hybrid DFT (HSE06) gives TiF2 (titanium(II) fluoride) (space group Fm-3m) a calculated least direct gap of 3.41 eV and a density of 4.15 g/cm³. Experiment gives TiF2 (phase not stated) a density of 3.79 g/cm³ (powder, 298 K). DFT (r2SCAN) predicts that lanthanum lutetium fluoride (LaLuF6) (space group P1) has a calculated least direct gap of 7.02 eV. hybrid DFT (HSE06) predicts that IrTeI (space group P-3) has a calculated least direct gap of 1.22 eV. DFT-PBE predicts that PbF4 (lead(IV) fluoride) (space group I4122) has a calculated least direct gap of 2.84 eV.